{"formula": "CdZnSb2", "sg": "No. 19", "case": "temperature: 600, bands: hse06, carriers: electrons, doping: 19", "xc": "strained cells' levels (r2SCAN, without spin-orbit coupling)", "conduction-band deformation potential [eV]": 2.0}
{"formula": "MgZnTe2", "sg": "No. 122", "xc": "G0W0 with spin-orbit coupling", "calculated energy band gap [eV]": 2.99}
{"formula": "DyCu2P2", "sg": "No. 164", "xc": "DFT (r2SCAN)", "remark": "4f moments left out", "net spin moment [Bohr magnetons per atom]": 0.00}
{"formula": "Na2AuAs", "sg": "Cmcm", "xc": "hybrid DFT (HSE06)", "calculated energy band gap [eV]": 0.69}
{"formula": "RhAlSi6", "sg": "R-3", "case": "(02-21) surface", "xc": "DFT (r2SCAN)", "γ_surf [J m⁻²]": 1.18}
{"formula": "LaMn7O12", "sg": "Im-3", "xc": "DFT (PBEsol)", "average current spin polarisation with electron–phonon scattering alone [%]": 39, "maximum spin polarization of the phonon-limited current over all directions [%]": 39, "unsigned mean current spin polarisation with phonon scattering alone [%]": 39, "electron-phonon resistivity at 300 K along the direction of highest conductivity [uOhm cm]": 80.87}
{"formula": "Ca7(CN2)3F8", "sg": "No. 11", "xc": "r2SCANh, of the electrons alone, at long wavelengths", "birefringence": 0.239, "optical index n": 1.618}
{"formula": "half-Heusler MnNiAs", "xc": "DFT (r2SCAN)", "cell volume per atom [Å³/atom]": 14.7}
{"formula": "VMo3N4", "sg": "No. 186", "xc": "DFT (r2SCAN)", "K_0 [GPa]": 305}
{"formula": "V2Mn3Fe4AlSi2", "sg": "P-3m1", "xc": "DFT (r2SCAN)", "shear modulus μ [GPa]": 166, "Young's modulus [GPa]": 408}
{"formula": "LiTaTe2", "sg": "No. 194", "case": "temperature: 300", "xc": "Boltzmann equation in PET-MAD, on a structure that the potential relaxed and DFT didn't", "off-diagonal fraction κ_OD/κ_L at 300 K (phonon Boltzmann transport, MLFF) [%]": 1.51, "fractional four-phonon scattering rate Γ_4/Γ_tot of heat-carrying phonons at 300 K from the Boltzmann transport equation (BTE) using an ML interatomic potential [%]": 11.5, "Λ_50 at 300 K (phonon BTE, MLIP) [nm]": 28.8, "300 K lattice thermal conductivity (LTC) along a from the Peierls–Boltzmann equation using a machine-learned potential [W m-1 K-1]": 6.53, "κ_ph,b (300 K, MLIP + BTE) [W m-1 K-1]": 6.53, "lattice thermal conductivity κ_L in the c direction at 300 K from the phonon BTE with a machine learning interatomic potential [W m-1 K-1]": 1.99}
{"formula": "Ba3Ge", "sg": "Cmcm", "xc": "r2SCAN+rVV10", "density ρ [g/cm³]": 4.40, "formation energy ΔE_cp relative to the most competing phases [meV/atom]": 53, "cohesive energy per atom [eV/atom]": 3.13}